## bare (111) slab of bixbyite-phase Y₂O₃, C atom (in C5H7O2; bonded to O and 2 C; one of 2 alike) of reacted acetylacetone (enol) (split into C5H7O2 (on Y) and H (on O)), coverage 0.52 × 10¹⁴ cm⁻²
r2SCAN on r2SCAN+rVV10 geometries results
remark: other products may be lower
atoms-in-molecules (AIM) charge on C in the ground state: 0.70 e
initial-state C 1s CLS range over like atoms (max − min): 0.09 eV

## 4H-SiC, Ge_Si-Ti_Si pair, 4H polytype, charge 0, on the Si site with 4 C at 1.89 to 1.90 Å and the Si site with 4 C at 1.88 to 1.89 Å, atom: C with 2 Si at 1.86 Å, 1 Ge at 1.95 Å and 1 Ti at 2.01 Å, 2.0 Å from the defect
r2SCAN results
QTAIM atomic charge of C in the ground state: -2.23 e
change in C Bader charge relative to the perfect crystal: 0.54 e

## pristine NiSi(010) in the Pnma setting with b as the smallest lattice parameter, C atom (bonded to 3 H and C) of intact adsorbed BuSH, coverage 0.89 × 10¹⁴ cm⁻²
r2SCAN on r2SCAN+rVV10 geometries results
remark: the thin slab distorts; the surface is metastable, as it has a lower form; at best metastable, as a reacted form is lower; the hole is probably overscreened in this small cell
Bader charge on C in the core-hole state, including the charge of the hole: -1.11 e
adsorbate's uptake of Bader electrons in response to core ionisation (overstates the charge transfer): 0.30

## bare θ-TaN(0001), ending in Ta, C atom (in C6MoO6; bonded to O and Mo, and to 3 Ta of the surface; one of 4 alike) of reacted Mo(CO)6 (split into C5MoO5 (on Ta) and CO (on Ta)), coverage 1.12 × 10¹⁴ cm⁻²
r2SCAN on r2SCAN+rVV10 geometries results
remark: the surface is metastable, as it has a lower form; other products may be lower
atoms-in-molecules (AIM) charge on C in the ground state: -0.16 e
Bader charge on C in the core-hole state, including the charge of the hole: -0.70 e
adsorbate's uptake of Bader electrons in response to core ionisation (overstates the charge transfer): 1.07
initial-state C 1s CLS range over like atoms (max − min): 0.34 eV

## low-cristobalite SiO₂ (101) facet terminated by single silanols at 4.9/nm², C atom (in C8H23OSb2Si2; bonded to 3 H and Si; one of 6 alike) of the adsorbed product of the step O-Sb(OEt)2* + Sb(SiMe3)3 → O-Sb(OEt)(Sb(SiMe3)2)* + SiMe3(OEt) (earlier: Sb(OEt)3 binds at O-H and loses OEt as EtOH), coverage 0.61 × 10¹⁴ cm⁻²
r2SCAN on r2SCAN+rVV10 geometries results
remark: the product may have lower forms; less sure, as electrons probably drifted into a level that the hole pulls down
Bader charge on C in the core-hole state, including the charge of the hole: -1.36 e
adsorbate's uptake of Bader electrons in response to core ionisation (overstates the charge transfer): 0.07

## β-Si3N4(0001) with 6.0 F and 6.0 NH per nm², C atom (in C2H5; bonded to 2 H and C, and to Si of the surface) of reacted AlEt3 (split into C4H10AlF (with F from the slab, on F) and C2H5 (on Si)), coverage 0.67 per nm²
r2SCAN on r2SCAN+rVV10 geometries results
remark: other products may be lower
atoms-in-molecules (AIM) charge on C in the ground state: -0.69 e
Bader charge on C in the core-hole state, including the charge of the hole: -1.39 e
adsorbate's uptake of Bader electrons in response to core ionisation (overstates the charge transfer): 0.24

## clean TiN(100), C atom (in CH3; bonded to 3 H, and to Ti of the surface) of the adsorbed product of the step AlMe2(OiPr) → AlMe(OiPr)* + Me*, coverage 0.86 × 10¹⁴ cm⁻²
r2SCAN on r2SCAN+rVV10 geometries results
remark: the program warned about the relaxation's electronic state; the product may have lower forms; the hole is probably overscreened in this small cell
Bader charge on C in the core-hole state, including the charge of the hole: -1.19 e
adsorbate's uptake of Bader electrons in response to core ionisation (overstates the charge transfer): 0.49

## bare Pt(111), C atom (in C5O5W; bonded to O and W; C-O 1.13 Å, C-W 2.04 Å) of the adsorbed product of the step W(CO)6 → W(CO)5* + CO*, coverage 0.94 per nm²
r2SCAN on r2SCAN+rVV10 geometries results
remark: the program warned about the relaxation's electronic state; the product may have lower forms; a charge-transfer final state, so the main line may lie higher
Bader charge on C in the core-hole state, including the charge of the hole: 0.31 e
adsorbate's uptake of Bader electrons in response to core ionisation (overstates the charge transfer): 0.96

## bare anatase TiO2(101), C atom (bonded to O and Mo; one of 6 alike) of intact adsorbed Mo(CO)6, coverage 0.86 per nm²
r2SCAN on r2SCAN+rVV10 geometries results
atoms-in-molecules (AIM) charge on C in the ground state: 0.92 e
Bader charge on C in the core-hole state, including the charge of the hole: 0.38 e
adsorbate's uptake of Bader electrons in response to core ionisation (overstates the charge transfer): 0.07
initial-state C 1s CLS range over like atoms (max − min): 0.16 eV

## clean Si₀.₅Ge₀.₅(100)-p(2×2) with buckled dimers, C atom (bonded to F and 2 C; one of 2 alike) of intact adsorbed hexafluorobutadiene, coverage 0.82 × 10¹⁴ cm⁻²
r2SCAN on r2SCAN+rVV10 geometries results
remark: one random arrangement of the alloy
atoms-in-molecules (AIM) charge on C in the ground state: 0.58 e

## hydroxylated bixbyite In2O3(111), with 3.4 bridging OH per nm², C atom (in C12H33HfN4; bonded to 2 H, N and C; C-N 1.46 Å, C-C 1.52 Å; one of 2 alike) of reacted Hf(NEtMe)4 (turned into C12H33HfN4 (with H from the slab, on O)), coverage 0.56 per nm²
r2SCAN on r2SCAN+rVV10 geometries results
remark: other products may be lower
atoms-in-molecules (AIM) charge on C in the ground state: 0.35 e
Bader charge on C in the core-hole state, including the charge of the hole: -0.73 e
adsorbate's uptake of Bader electrons in response to core ionisation (overstates the charge transfer): 0.11

## Si(100)-(2×1):H with H–Si–Si–H dimers, C atom (in C5H12CuNO; bonded to 3 H and N; one of 2 alike) of the adsorbed product of the step Si-H* + Cu(dmap)2 → Si-Cu(dmap)* + Hdmap (dmap = 1-dimethylamino-2-propoxo), coverage 0.85 × 10¹⁴ cm⁻²
r2SCAN on r2SCAN+rVV10 geometries results
remark: the product may have lower forms
atoms-in-molecules (AIM) charge on C in the ground state: 0.30 e
Bader charge on C in the core-hole state, including the charge of the hole: -0.79 e
adsorbate's uptake of Bader electrons in response to core ionisation (overstates the charge transfer): 0.23
initial-state C 1s CLS range over like atoms (max − min): 0.10 eV

## tetragonal TiAlN₂ (space group I4₁/amd, #141), Cᵢ migration, at rest C takes a site of N and pushes that atom out, at the highest saddle for diffusion within the (001) plane, C next to 2 Al and 2 N and 4 Ti
r2SCAN results
net Bader charge of carbon: -1.48 e
QTAIM atomic basin volume of C: 10.2 Å^3

## ZrO₂(001) (monoclinic, fluorinated, bridging F: 7.5 nm⁻²), C atom (in C3H9Si; bonded to 3 H and Si; C-Si 1.87 Å) of reacted SiMe3Cl (split into C3H9Si (on O) and Cl (on Zr)), coverage 0.93 × 10¹⁴ cm⁻²
r2SCAN on r2SCAN+rVV10 geometries results
remark: other products may be lower
atoms-in-molecules (AIM) charge on C in the ground state: -0.65 e
Bader charge on C in the core-hole state, including the charge of the hole: -1.40 e
adsorbate's uptake of Bader electrons in response to core ionisation (overstates the charge transfer): 0.12

## bare Mo(110), C atom (bonded to 3 H and N; one of 3 alike) of intact adsorbed AlH3(NMe3), coverage 0.89 per nm²
r2SCAN on r2SCAN+rVV10 geometries results
remark: at best metastable, as a reacted form is lower
atoms-in-molecules (AIM) charge on C in the ground state: 0.29 e

## bare w-ZnO(101̄0), C atom (in C4H10N; bonded to 2 H, N and C; one of 2 alike) of the adsorbed product of the step SiH2(NEt2)2 → SiH2(NEt2)* + NEt2*, coverage 0.75 × 10¹⁴ cm⁻²
r2SCAN on r2SCAN+rVV10 geometries results
remark: the product may have lower forms
atoms-in-molecules (AIM) charge on C in the ground state: 0.37 e
Bader charge on C in the core-hole state, including the charge of the hole: -0.73 e
adsorbate's uptake of Bader electrons in response to core ionisation (overstates the charge transfer): 0.22
initial-state C 1s CLS range over like atoms (max − min): 0.32 eV

## pristine Ta(110), C atom (in C2H5Al; bonded to 3 H and Al) of reacted AlMe3 (split into C2H5Al (on Ta), H (on Ta) and CH3 (on Ta)), coverage 0.81 × 10¹⁴ cm⁻²
r2SCAN on r2SCAN+rVV10 geometries results
remark: other products may be lower; a charge-transfer final state, so the main line may lie higher
Bader charge on C in the core-hole state, including the charge of the hole: -1.36 e
adsorbate's uptake of Bader electrons in response to core ionisation (overstates the charge transfer): 0.84

## bare Cu2O(111), C atom (bonded to H and 2 O) of intact adsorbed HCOOH, coverage 0.81 per nm²
r2SCAN on r2SCAN+rVV10 geometries results
remark: another termination may be more stable; the surface is metastable, as it has a lower form; partly dissociated, with a bond stretched by over 18%; includes a rearrangement of the slab
atoms-in-molecules (AIM) charge on C in the ground state: 1.65 e

## bare Rh(111), C atom (in CH2; bonded to 2 H, and to 3 Rh of the surface) of the adsorbed product of the step Me* → CH2* + H* (earlier: Me is adsorbed alone), coverage 1.01 per nm²
r2SCAN on r2SCAN+rVV10 geometries results
remark: the product may have lower forms
atoms-in-molecules (AIM) charge on C in the ground state: -0.37 e
Bader charge on C in the core-hole state, including the charge of the hole: -1.00 e
adsorbate's uptake of Bader electrons in response to core ionisation (overstates the charge transfer): 1.05

## pristine Ru(0001), C atom (bonded to 3 H and C; C-C 1.51 Å) of intact adsorbed (3-aminopropyl)triethoxysilane, coverage 0.63 × 10¹⁴ cm⁻²
r2SCAN on r2SCAN+rVV10 geometries results
atoms-in-molecules (AIM) charge on C in the ground state: -0.01 e

## bare Al(111), C atom (in CH3; bonded to 3 H, and to Al of the surface) of the adsorbed product of the step AlMe3 → AlMe2* + Me*, coverage 0.91 per nm²
r2SCAN on r2SCAN+rVV10 geometries results
remark: the product may have lower forms
atoms-in-molecules (AIM) charge on C in the ground state: -0.67 e
Bader charge on C in the core-hole state, including the charge of the hole: -1.37 e
adsorbate's uptake of Bader electrons in response to core ionisation (overstates the charge transfer): 0.49

## monoclinic Ga₂O₃, C_O-Li_Ga pair, charge +2, on the O site with 3 Ga at 1.84 to 1.94 Å, the O site with 4 Ga at 1.87 to 2.07 Å and the Ga site with 6 O at 1.94 to 2.08 Å, atom: C with 2 O at 1.29 to 1.30 Å, 1 Ga at 2.12 Å and 1 Li at 2.39 Å, part of the defect
r2SCAN results
QTAIM atomic charge of C in the ground state: 1.29 e

## amorphous Ta₂O₅ surface with OH at an areal density of 4.7 nm⁻², C atom (in C4H14N2OZr; bonded to 3 H and N; one of 4 alike) of the adsorbed product of the step O-Zr(NMe2)3* + H2O → O-Zr(NMe2)2(OH)* + HNMe2 (earlier: Zr(NMe2)4 binds at O-H and loses NMe2 as HNMe2), coverage 0.79 × 10¹⁴ cm⁻²
r2SCAN on r2SCAN+rVV10 geometries results
remark: one small patch, and a learned potential made the glass; the surface is metastable, as it has a lower form; one NMe2 had taken a further hydrogen beforehand, which the equation doesn't show; the product may have lower forms
atoms-in-molecules (AIM) charge on C in the ground state: 0.31 e
Bader charge on C in the core-hole state, including the charge of the hole: -0.80 e
adsorbate's uptake of Bader electrons in response to core ionisation (overstates the charge transfer): 0.09
initial-state C 1s CLS range over like atoms (max − min): 0.26 eV

## amorphous Al₂O₃ surface with OH at an areal density of 7.2 nm⁻², C atom (bonded to 3 H and C) of intact adsorbed HexSH, coverage 0.45 × 10¹⁴ cm⁻²
r2SCAN on r2SCAN+rVV10 geometries results
remark: one small patch, and a learned potential made the glass; the surface is metastable, as it has a lower form
atoms-in-molecules (AIM) charge on C in the ground state: -0.03 e
Bader charge on C in the core-hole state, including the charge of the hole: -1.12 e
adsorbate's uptake of Bader electrons in response to core ionisation (overstates the charge transfer): 0.08